ZnCuAg₂ (#12)
functional: PBEsol+SOC
electronic density of states near the Fermi level (within about 0.2 eV): 0.263 states/eV per atom

Cr3N (P-6m2)
functional: HISS
electronic density of states near the Fermi level (within about 0.2 eV): 0.255 states/eV per atom
spin polarization ratio near the Fermi energy: 87.98 %
maximum atom-resolved spin moment: 4.196 Bohr magnetons